Computed values

YSc₃Ge₄ (Cm) was studied in r²SCAN, where its mean distance from Sc to its 7 nearest neighbours equals 2.904 Å and its mean distance from Y to its 7 nearest neighbours equals 2.927 Å.